Calculated properties

When an oxygen–hafnium divacancy in hafnium oxide (space group #29) (charge -1, spin 1/2, on the O site with 3 Hf at a mean 2.10 Å, about C1 symmetry, nucleus: O with 3 Hf at 2.06 to 2.21 Å and 1 O at 2.22 Å, 2.22 Å from the atom with the most spin) is calculated with HSE06 (remark: this charge is never the stable one; the electron may be partly the host's own), the ¹⁷O principal hyperfine coupling constant (smallest in magnitude) is -8.66 MHz, the oxygen-17 hyperfine interaction tensor eigenvalue with the middle absolute value is -8.98 MHz, the largest-magnitude principal value of the ¹⁷O hyperfine tensor is -146 MHz and the A_iso^core(¹⁷O) is 39.0 MHz.